Simulation summary

Fr2NaLiTe2 (space group P-4m2)
functional: r2SCAN meta-GGA
energy of mixing from FrNaTe and FrLiTe in the P4/nmm structure: 15.68 meV/atom